DFT results

LAK on r²SCAN geometries gives a Ga atom (bonded to 5 O at 1.88 to 1.98 Å) in amorphous In-Ga-O with In:Ga = 3:1 (defect-free, melt-quenched sample 3) (remark: such values missed their lab check; a learned potential made the glass) a quadrupole interaction constant C_Q of the ⁷¹Ga nucleus of 7.4 MHz. HSE06 + transition-state theory with r²SCAN prefactors predicts that O-vacancy defect in a-In-Ga-Zn-O of metal composition In:Ga:Zn = 3:2:1 (atomic) (remark: a learned potential made the glass; not checked against measurements) has a sample-to-sample spread (σ) of the diffusion activation energy E_a, q = +2, over 100–400 °C of 0.18 eV.